{"compound": "Cu2GaAlS3Se", "space_group": "P1", "method": "PBEsol", "atomic volume [Å3/atom]": 18.9}
{"compound": "PbSnTeSe", "space_group": "#11", "method": "r2SCAN", "atomic volume [Å3/atom]": 30.9}